First-principles data

Q: What does transition-state theory on r2SCAN+rVV10 give for the reaction [C4H9S]* + HfCl4 → Cl* + [C4H9S]HfCl3 at a full inhibitor layer of butanethiol (bound by BuSH → C4H9S* + ½ H2; 5.7 per nm²), less one molecule per cell, on Ru(0001) (clean surface) (1.57 nm² supercell, gas pressure 10 Pa) (remark: not checked against measurements; from a constrained structure, not a true saddle; the top may be a constrained point on the way into the layer; with estimated vibrations)?
A: The log10 of the prefactor of the reaction from the adsorbed state in s⁻¹ (250 °C) is 12.4 and the log10 of the rate constant of the reaction from the adsorbed state in s⁻¹ (250 °C) is 0.7.

Q: What does transition-state theory on r2SCAN+rVV10 give for the reaction AlEt3 → C6H14Al* + H* (by C-H scission; AlEt3 = triethylaluminium) at a full inhibitor layer of butanethiol (bound by BuSH → C4H9S* + ½ H2; 6.1 per nm²), less one molecule per cell, on Cu(111) (clean surface) (1.48 nm² supercell, gas pressure 10 Pa) (remark: not checked against measurements; with estimated vibrations)?
A: The log10 of the prefactor of the reaction from the adsorbed state in s⁻¹ (250 °C) is 12.5.

Q: What does transition-state theory on r2SCAN+rVV10 give for the reaction MoO2Cl2 → MoO2Cl* + Cl* at a full inhibitor layer of isopropanol (bound by iPrOH → C3H7O* + ½ H2; 5.0 per nm²) on bare TiN(100) (1.78 nm² cell, gas at 10 Pa) (remark: not checked against measurements; from a constrained structure, not a true saddle; its electronic state is in doubt; the adsorbed precursor is ionized, so this holds only at about one per cell; the top may be a constrained point on the way into the layer; with estimated vibrations)?
A: The log10 of the prefactor of the reaction from the adsorbed state in s⁻¹ (400 °C) is 12.2 and the log10 of the rate constant of the reaction from the adsorbed state in s⁻¹ (400 °C) is 6.9.

Task: estimate the transition-state theory on r2SCAN+rVV10 result for the reaction O-H* + Mo(C6H6)2 → O-Mo(C6H6)(C6H6·H)* on amorphous TiO2 with 4.1 OH per nm² (1.46 nm² cell, gas at 10 Pa) (remark: this method missed its lab check on sticking probabilities; a lower path may exist; an electron probably moves on adsorption; one patch of a glass that a learned potential made; the adsorbed molecule is an ion; the path was followed in a higher electronic state; with estimated vibrations).
Answer: log10 of the prefactor of the reaction from the adsorbed state in s⁻¹ (250 °C) 13.1 and log10 of the rate constant of the reaction from the adsorbed state in s⁻¹ (250 °C) -2.6

Task: estimate the transition-state theory on r2SCAN+rVV10 result for the reaction [C6H6N]* + GaCl3 → Cl* + [C6H6N]GaCl2 at a full inhibitor layer of aniline (bound by aniline + OH* → C6H6N* + H2O; 4.2 per nm²), less one molecule per cell, on a-HfO2 with an OH site density of 6.7 sites/nm² (1.19 nm² supercell, gas pressure 10 Pa) (remark: not checked against measurements; from a constrained structure, not a true saddle; one patch of a glass that a learned potential made; with estimated vibrations).
Answer: log10 of the prefactor of the reaction from the adsorbed state in s⁻¹ (250 °C) 13.1 and log10 of the rate constant of the reaction from the adsorbed state in s⁻¹ (250 °C) 6.9

Q: What does transition-state theory on r2SCAN+rVV10 give for the reaction [C6H6N]* + Hf(NMe2)4 → NMe2* + [C6H6N]Hf(NMe2)3 (Hf(NMe2)4 = tetrakis(dimethylamido)hafnium) at a full inhibitor layer of aniline (bound by aniline → C6H6N* + ½ H2; 3.5 per nm²), less one molecule per cell, on 0.50 ML O/W(110) in the (2×1) phase (3-fold hollow sites) (1.70 nm² supercell, gas pressure 10 Pa) (remark: not checked against measurements; from a constrained structure, not a true saddle; with estimated vibrations)?
A: The log10 of the prefactor of the reaction from the adsorbed state in s⁻¹ (250 °C) is 8.1 and the log10 of the rate constant of the reaction from the adsorbed state in s⁻¹ (250 °C) is -11.3.

Q: What does transition-state theory on r2SCAN+rVV10 give for the reaction HfCp(NMe2)3 → Hf(C5H5)(NMe2)2* + NMe2* (HfCp(NMe2)3 = (cyclopentadienyl)tris(dimethylamido)hafnium) on 0.50 ML O/Mo(110) in the (2×1) phase (3-fold hollow sites) (1.12 nm² supercell, gas pressure 10 Pa) (remark: this method missed its lab check on sticking probabilities; a higher saddle may lie on the way; crowded by its periodic images)?
A: The log10 of the prefactor of the reaction from the adsorbed state in s⁻¹ (250 °C) is 14.7.

Q: What does transition-state theory on r2SCAN+rVV10 give for the reaction Mo(CO)6 → Mo(CO)5* + CO* on bare WC(0001), ending in W (0.88 nm² cell, gas at 10 Pa) (remark: this method missed its lab check on sticking probabilities; a lower path may exist; with estimated vibrations)?
A: The log10 of the prefactor of the reaction from the adsorbed state in s⁻¹ (250 °C) is 13.7 and the log10 of the rate constant of the reaction from the adsorbed state in s⁻¹ (250 °C) is -32.7.

Task: estimate the transition-state theory on r2SCAN+rVV10 result for the reaction N-H* + HfCp(NMe2)3 → N-Hf(NMe2)3* + CpH (HfCp(NMe2)3 = (cyclopentadienyl)tris(dimethylamido)hafnium) on 2×1 reconstruction of Si(100) with one NH2 and one H coadsorbed on each dimer and NH2 at the same end of every dimer in a row (1.18 nm² supercell, gas pressure 10 Pa) (remark: this method missed its lab check on sticking probabilities; a higher saddle may lie on the way; crowded by its periodic images; with estimated vibrations).
Answer: log10 of the prefactor of the reaction from the adsorbed state in s⁻¹ (250 °C) 10.4 and log10 of the rate constant of the reaction from the adsorbed state in s⁻¹ (250 °C) -4.3

Task: estimate the transition-state theory on r2SCAN+rVV10 result for the reaction O-H* + MoO2Cl2 → O-MoO2Cl* + HCl at a full inhibitor layer of ethanol (bound by EtOH + OH* → C2H5O* + H2O; 3.4 per nm²), less one molecule per cell, on amorphous MoO3 with an OH density of 4.1 nm⁻², as a model of native Mo oxide (1.46 nm² supercell, gas pressure 10 Pa) (remark: not checked against measurements; from a constrained structure, not a true saddle; one patch of a glass that a learned potential made; with estimated vibrations).
Answer: log10 of the prefactor of the reaction from the adsorbed state in s⁻¹ (400 °C) 13.2 and log10 of the rate constant of the reaction from the adsorbed state in s⁻¹ (400 °C) 7.3

Task: estimate the transition-state theory on r2SCAN+rVV10 result for the reaction N-H* + HfCp(NMe2)3 → N-Hf(NMe2)3* + CpH (HfCp(NMe2)3 = (cyclopentadienyl)tris(dimethylamido)hafnium) on α-cristobalite SiO2(101) surface with 4.9 NH2 groups per nm² (1.63 nm² supercell, gas pressure 10 Pa) (remark: this method missed its lab check on sticking probabilities; a higher saddle may lie on the way; a lower path may exist; the slab has a lower form; the surface is metastable, as it has a lower form; with estimated vibrations).
Answer: log10 of the prefactor of the reaction from the adsorbed state in s⁻¹ (250 °C) 10.8 and log10 of the rate constant of the reaction from the adsorbed state in s⁻¹ (250 °C) -4.6

Q: What does transition-state theory on r2SCAN+rVV10 give for the reaction MoCl5 → MoCl4* + Cl* at a full inhibitor layer of butanethiol (bound by BuSH → C4H9S* + H*; 4.4 per nm²) on bare NiSi(010) surface, indexed in Pnma with b as the shortest axis (1.13 nm² supercell, gas pressure 10 Pa) (remark: not checked against measurements; each molecule is taken to wait as the bound ion; the adsorbed precursor is ionized, so this holds only at about one per cell; the slab has a lower form; with estimated vibrations)?
A: The log10 of the prefactor of the reaction from the adsorbed state in s⁻¹ (400 °C) is 12.5 and the log10 of the rate constant of the reaction from the adsorbed state in s⁻¹ (400 °C) is 0.5.